Computed values

reaction NiCp(NO)* → Ni(NO)* + (Cp)* on Al-terminated Ni2Al3(10-11); harmonic transition-state theory on rev-vdW-DF2 (remark: this method missed its lab check on barriers; it probably has a faster way to split; no saddle, and the path may rise further); log10 of the forward rate constant in s⁻¹ (200 °C) 10.2; log10 of the forward rate constant in s⁻¹ (300 °C) 10.7; log10 of the forward rate constant in s⁻¹ (400 °C) 11.1; log10 of the reaction probability per collision from the gas (300 °C) 0.0
the reaction HfF4* → HfF3* + F* on Hf/N-terminated HfN(100); harmonic transition-state theory on r²SCAN+rVV10//rev-vdW-DF2 (remark: the same calculation in rev-vdW-DF2 missed its lab check on barriers); log10 of the forward rate constant in s⁻¹ (200 °C) -0.6; log10 of the forward rate constant in s⁻¹ (300 °C) 1.8; log10 of the forward rate constant in s⁻¹ (400 °C) 3.5; log10 of the backward rate constant in s⁻¹ (300 °C, per site at unit coverages) 4.2; log10 of the reaction probability per collision from the gas (300 °C) 0.0
reaction Cu(hfac)(cod)* → Cu(CF3C(O)CC(CF3)O)(cod)* + H* on Al-terminated θ-CuAl2(001) precovered with 21.9 Cu per nm², 1.83 nm² cell, cod: 1,5-cyclooctadiene, hfac: hexafluoroacetylacetonate; harmonic transition-state theory on optB88-vdW//rev-vdW-DF2 (remark: the same calculation in rev-vdW-DF2 missed its lab check on clean surfaces' barriers; the surface itself rearranges; the layer rearranges into a lower form than its reference; an adsorbed state may be short-lived; it may split as it lands; the barrier may be far too high, as the path may not begin at the reactant's lowest pose; counts from the reactant's rearranged layer; the top may be too high, as its layer is in a higher form than the reactant's; the layer is metastable; may be too fast, as any rise to the separated fragments isn't counted); log10 of the forward rate constant in s⁻¹ (200 °C) -3.3; log10 of the forward rate constant in s⁻¹ (300 °C) -0.7; log10 of the forward rate constant in s⁻¹ (400 °C) 1.2
SiHCl3* → SiCl3* + H* over Si-terminated CoSi2(111) in the presence of 1.8 PF3 per nm², slab area 1.12 × 10⁻¹⁴ cm² per cell; harmonic transition-state theory on rev-vdW-DF2 (remark: this method missed its lab check on clean surfaces' barriers; DFT didn't follow the whole path; may be too fast, as any rise to the separated fragments isn't counted); log10 of the forward rate constant in s⁻¹ (200 °C) 5.8; log10 of the forward rate constant in s⁻¹ (300 °C) 6.9; log10 of the forward rate constant in s⁻¹ (400 °C) 7.7; log10 of the reaction probability per collision from the gas (300 °C, if the layer doesn't block it) -5.2
Al(CH3)2Cl* → Al(CH3)2* + Cl* over Al-terminated RuAl(100) in the presence of 6.5 CH3 per nm², slab area 1.07 × 10⁻¹⁴ cm² per cell; harmonic transition-state theory on rev-vdW-DF2 (remark: this method missed its lab check on clean surfaces' barriers; an adsorbed state may be short-lived; the saddle has no imaginary mode on a rigid slab; the layer rearranges into a higher form than its reference, and a lower one may exist; may be too fast, as any rise to the separated fragments isn't counted); log10 of the forward rate constant in s⁻¹ (200 °C) -2.1; log10 of the forward rate constant in s⁻¹ (300 °C) -0.1; log10 of the forward rate constant in s⁻¹ (400 °C) 1.3
dissociation of OH* into H* and O* on the Al-terminated ZrAl3(110) surface of the D0₂₃ phase; harmonic transition-state theory on rev-vdW-DF2 (remark: this method missed its lab check on barriers); log10 of the forward rate constant in s⁻¹ (200 °C) 4.7; log10 of the forward rate constant in s⁻¹ (300 °C) 6.2; log10 of the forward rate constant in s⁻¹ (400 °C) 7.2; log10 of the backward rate constant in s⁻¹ (300 °C, per site at unit coverages) 1.2
reaction Ta((CH3)3CN)(HN(CH3)2)(N(CH3)2)N* → Ta((CH3)3CN)(N(CH3)2)N* + HN(CH3)2* on N-terminated ε-TaN(10-11); harmonic transition-state theory on r²SCAN+rVV10//rev-vdW-DF2 (remark: the same calculation in rev-vdW-DF2 missed its lab check on barriers); log10 of the forward rate constant in s⁻¹ (200 °C) 5.6; log10 of the forward rate constant in s⁻¹ (300 °C) 7.3; log10 of the forward rate constant in s⁻¹ (400 °C) 8.6; log10 of the backward rate constant in s⁻¹ (300 °C, per site at unit coverages) -2.0
the reaction N2H4* → NH2NH* + H* on Ir(111) precovered with 7.8 F per nm², 1.03 nm² cell; harmonic transition-state theory on r²SCAN+rVV10//rev-vdW-DF2 (remark: the same calculation in rev-vdW-DF2 missed its lab check on clean surfaces' barriers; the barrier may be too high, as the path starts above the reactants' lowest state); log10 of the forward rate constant in s⁻¹ (200 °C) -5.5; log10 of the forward rate constant in s⁻¹ (300 °C) -2.2; log10 of the forward rate constant in s⁻¹ (400 °C) 0.1
surface reaction Rh(hfac)(CO)2* -> Rh(hfac)(CO)* + CO* over the (111) facet of Rh precovered with 10.2 Si per nm², 1.57 nm² cell, hfac: hexafluoroacetylacetonate; harmonic transition-state theory on optB88-vdW//rev-vdW-DF2 (remark: the same calculation in rev-vdW-DF2 missed its lab check on clean surfaces' barriers; the surface itself rearranges; the barrier may be too high, as the path starts above the reactants' lowest state; may be too fast, as any rise to the separated fragments isn't counted); log10 of the forward rate constant in s⁻¹ (200 °C) 1.4; log10 of the forward rate constant in s⁻¹ (300 °C) 3.7; log10 of the forward rate constant in s⁻¹ (400 °C) 5.3
CH3NC(CH3)NCH* → CH3NC(CH3)N* + CH* on Al-terminated NiAl(100); harmonic transition-state theory on RPBE//rev-vdW-DF2; log10 of the forward rate constant in s⁻¹ (200 °C) 6.0; log10 of the forward rate constant in s⁻¹ (300 °C) 7.2; log10 of the forward rate constant in s⁻¹ (400 °C) 8.0; log10 of the backward rate constant in s⁻¹ (300 °C, per site at unit coverages) -4.8
bond scission H2O(a) → OH(a) + H(a) on Mo(321) with an ethylbenzene adlayer of 1.2 molecules/nm², 1.67 nm² cell, PhEt: ethylbenzene; harmonic transition-state theory on RPBE//rev-vdW-DF2; log10 of the forward rate constant in s⁻¹ (200 °C) 7.6; log10 of the forward rate constant in s⁻¹ (300 °C) 8.6; log10 of the forward rate constant in s⁻¹ (400 °C) 9.2; log10 of the backward rate constant in s⁻¹ (300 °C, per site at unit coverages) -6.8
surface reaction SiH3N(CH3)2(a) → N(CH3)2(a) + SiH3(a) on Si-terminated TaSi2(10-12) with Br preadsorbed at 7.9 atoms nm⁻², slab area 1.53 × 10⁻¹⁴ cm² per cell; harmonic transition-state theory on RPBE//rev-vdW-DF2 (remark: the surface itself rearranges; an adsorbed state may be short-lived; it may split as it lands; the layer has a lower arrangement that the search missed; the saddle has no imaginary mode on a rigid slab; the layer rearranges into a higher form than its reference, and a lower one may exist; may include a further rebuilding of the surface; a lower path, on which other bonds change too, may exist; may be too fast, as any rise to the separated fragments isn't counted; the reactant is unbound in this method, so this means little); log10 of the forward rate constant in s⁻¹ (200 °C) -43.6; log10 of the forward rate constant in s⁻¹ (300 °C) -34.4; log10 of the forward rate constant in s⁻¹ (400 °C) -28.0
reaction HCOOH* → HCO* + OH* on Ru(10-15) precovered with 1.8 acac per nm², 1.69 nm² cell, acac: acetylacetonate; harmonic transition-state theory on RPBE//rev-vdW-DF2; log10 of the forward rate constant in s⁻¹ (200 °C) 9.1; log10 of the forward rate constant in s⁻¹ (300 °C) 9.9; log10 of the forward rate constant in s⁻¹ (400 °C) 10.4; log10 of the backward rate constant in s⁻¹ (300 °C, per site at unit coverages) -0.3
the reaction SiH3CH3* → SiH2CH3* + H* on Si-terminated MnP-type RhSi(011) (axes b < a < c) precovered with 20.2 Rh per nm², 1.58 nm² cell; harmonic transition-state theory on RPBE//rev-vdW-DF2 (remark: it may split as it lands; the saddle has no imaginary mode on a rigid slab; the saddle is mainly another motion than the bond's breaking; further bonds break past the saddle); log10 of the forward rate constant in s⁻¹ (200 °C) 11.9; log10 of the forward rate constant in s⁻¹ (300 °C) 12.0; log10 of the forward rate constant in s⁻¹ (400 °C) 12.1
Cl loss from adsorbed SiH3Cl to give SiH3* and Cl* on the Co/Si termination of CoSi(100) after preadsorption of 4.3 PF3/nm², slab area 1.17 × 10⁻¹⁴ cm² per cell; harmonic transition-state theory on optB88-vdW//rev-vdW-DF2 (remark: the same calculation in rev-vdW-DF2 missed its lab check on clean surfaces' barriers; it may split as it lands); log10 of the forward rate constant in s⁻¹ (200 °C) 3.6; log10 of the forward rate constant in s⁻¹ (300 °C) 5.1; log10 of the forward rate constant in s⁻¹ (400 °C) 6.1
reaction cyclo[CCCHCHCHCH]* → cyclo[CCCCHCHCH]* + H* on Si/Ti-terminated C54-TiSi2(131) (axes a < b < c); harmonic transition-state theory on r²SCAN+rVV10//rev-vdW-DF2 (remark: the same calculation in rev-vdW-DF2 missed its lab check on barriers); log10 of the forward rate constant in s⁻¹ (200 °C) 0.3; log10 of the forward rate constant in s⁻¹ (300 °C) 2.6; log10 of the forward rate constant in s⁻¹ (400 °C) 4.2; log10 of the backward rate constant in s⁻¹ (300 °C, per site at unit coverages) 6.8
adsorbed CH3CH2CH2CH2 → adsorbed CH3CH2CH2CH + adsorbed H on η2-CuAl(001) with Al/Cu termination, lattice axes labelled so that b < c < a; harmonic transition-state theory on optB88-vdW//rev-vdW-DF2 (remark: the same calculation in rev-vdW-DF2 missed its lab check on barriers; the barrier may be too low, as DFT didn't follow the whole path); log10 of the forward rate constant in s⁻¹ (200 °C) -6.3; log10 of the forward rate constant in s⁻¹ (300 °C) -3.0; log10 of the forward rate constant in s⁻¹ (400 °C) -0.6; log10 of the backward rate constant in s⁻¹ (300 °C, per site at unit coverages) 0.2
splitting of adsorbed CHCHCHC into adsorbed CCHCHC and one hydrogen adatom on the silicon-terminated (10-11) plane of hexagonal MoSi2; harmonic transition-state theory on optB88-vdW//rev-vdW-DF2 (remark: the same calculation in rev-vdW-DF2 missed its lab check on barriers; the surface itself rearranges; a much lower path may exist); log10 of the forward rate constant in s⁻¹ (200 °C) 4.4; log10 of the forward rate constant in s⁻¹ (300 °C) 6.0; log10 of the forward rate constant in s⁻¹ (400 °C) 7.2; log10 of the backward rate constant in s⁻¹ (300 °C, per site at unit coverages) 5.4
the reaction SiH3CH3* → CH3* + SiH3* on Si-terminated Mo3Si(110) precovered with 7.4 CH3 per nm², 1.35 nm² cell; harmonic transition-state theory on r²SCAN+rVV10//rev-vdW-DF2 (remark: the same calculation in rev-vdW-DF2 missed its lab check on clean surfaces' barriers; the layer rearranges into a higher form than its reference, and a lower one may exist; the layer has a lower arrangement that the search missed); log10 of the forward rate constant in s⁻¹ (200 °C) 3.0; log10 of the forward rate constant in s⁻¹ (300 °C) 4.7; log10 of the forward rate constant in s⁻¹ (400 °C) 5.9
reaction Ir(PF3)* → Ir* + PF3* on Si-terminated IrSi(011) (axes b < a < c) precovered with 10.2 P per nm², slab area 1.57 × 10⁻¹⁴ cm² per cell; harmonic transition-state theory on RPBE//rev-vdW-DF2; log10 of the forward rate constant in s⁻¹ (200 °C) -4.3; log10 of the forward rate constant in s⁻¹ (300 °C) -1.2; log10 of the forward rate constant in s⁻¹ (400 °C) 0.9
reaction cyclo[C(CH2)CCHCHCH]* → cyclo[C(CH)CCHCHCH]* + H* on Si-terminated ZrSi2(021) (axes c < a < b); harmonic transition-state theory on rev-vdW-DF2 (remark: this method missed its lab check on barriers; the barrier may be far too high, as the path may not begin at the reactant's lowest pose); log10 of the forward rate constant in s⁻¹ (200 °C) 4.6; log10 of the forward rate constant in s⁻¹ (300 °C) 6.2; log10 of the forward rate constant in s⁻¹ (400 °C) 7.4; log10 of the backward rate constant in s⁻¹ (300 °C, per site at unit coverages) 2.3
surface reaction CH2CHCH2_ads → CH2CHCH_ads + H_ads on TiN(100), N/Ti termination; harmonic transition-state theory on optB88-vdW//rev-vdW-DF2 (remark: the same calculation in rev-vdW-DF2 missed its lab check on barriers); log10 of the forward rate constant in s⁻¹ (200 °C) -6.9; log10 of the forward rate constant in s⁻¹ (300 °C) -3.5; log10 of the forward rate constant in s⁻¹ (400 °C) -1.1; log10 of the backward rate constant in s⁻¹ (300 °C, per site at unit coverages) 8.4
the reaction SiH2I2* → SiHI2* + H* on Ni/Si-terminated NiSi(111) precovered with 8.6 CO per nm², 1.16 nm² cell; harmonic transition-state theory on r²SCAN+rVV10//rev-vdW-DF2 (remark: the same calculation in rev-vdW-DF2 missed its lab check on clean surfaces' barriers; the surface itself rearranges; it may split as it lands; the layer rearranges into a higher form than its reference, and a lower one may exist; the barrier may be too low, as DFT didn't follow the whole path); log10 of the forward rate constant in s⁻¹ (200 °C) -8.3; log10 of the forward rate constant in s⁻¹ (300 °C) -4.7; log10 of the forward rate constant in s⁻¹ (400 °C) -2.1
reaction NH2* + O* → NH* + OH* on Sc/Si-terminated ScSi(010) (axes c < a < b); harmonic transition-state theory on optB88-vdW//rev-vdW-DF2 (remark: the same calculation in rev-vdW-DF2 missed its lab check on barriers); log10 of the forward rate constant in s⁻¹ (200 °C, per site at unit coverages) 1.8; log10 of the forward rate constant in s⁻¹ (300 °C, per site at unit coverages) 3.7; log10 of the forward rate constant in s⁻¹ (400 °C, per site at unit coverages) 5.1; log10 of the backward rate constant in s⁻¹ (300 °C, per site at unit coverages) 10.3